DFT results

Crystal, System, Functional, Remark, Initial-state Ge 2p core-level shift ΔE_B with respect to the perfect crystal for the atom at 1.7 Å from the defect centre [eV], "ΔE_B(Ge 2p) relative to the perfect crystal (initial state, mean of 3 atoms 2.6 Å from the defect centre) [eV]", "ΔE_B(Ge 2p) relative to the perfect crystal (initial state, mean of 3 atoms 2.8 Å from the defect centre) [eV]", "ΔE_B(Ge 2p) relative to the perfect crystal (initial state, mean of 3 atoms 3.0 Å from the defect centre) [eV]", Initial-state Ge 2p core-level shift ΔE_B with respect to the perfect crystal for the atom at 4.4 Å from the defect centre [eV], "ΔE_B(Ge 2p) relative to the perfect crystal (initial state, mean of 4 atoms 4.6 Å from the defect centre) [eV]"
Ge, "H_i center, at the experimental lattice parameters, charge state -1", r²SCAN, such values missed their lab check; one k-point can split like atoms by about 0.3 eV, -0.64, -0.26, -0.39, -0.17, -0.63, -0.19